DFT results

Ti₂ZrHfSe₈ (Pmm2, orthorhombic) | PBEsol | crystallographic density D_x: 5.890 g/cm³ | average nearest-neighbor distance: 2.540 Å | a-axis length: 5.172 Å | lattice constant b: 5.174 Å | c-axis lattice parameter: 10.51 Å | Se-site bond length averaged over the 3 nearest neighbours: 2.583 Å
Mo₂WCrO₁₂ (Imm2, orthorhombic) | PBEsol | ΔH_f: -1.9 eV atom⁻¹
ZnCdO₂ (R3m, rhombohedral) | B3LYP | computed energy band gap: 1.7 eV
Al₄P₂AsSb (Cm, monoclinic), -1.5% [010] uniaxial strain | PBE0@PBE | computed energy band gap: 1.9 eV